Calculated properties

InN (indium mononitride), Au(In)
functional: DFT-r2SCAN
shortest Au–N separation, defect charge +2: 2.01 Å
off-center displacement of Au (charge state +2): 0.75 Å
shortest Au–N separation, defect charge +1: 2.16 Å
off-center displacement of Au (charge state +1): 0.01 Å